Calculated properties

crystal & symmetry & system & functional & remark & volume per atom [Å³ per atom] \\
\hline
rhombohedral Ga$_5$Al$_3$As$_8$ & R3m & R3m ordering, 38% unlike pairs & HSE06 hybrid DFT & doubtful: the cell may not be fully relaxed & 22.9 \\
cubic LiScPdNi & F$\bar{4}$3m & - & PET-OMat-S (machine-learned potential) & - & 15.0 \\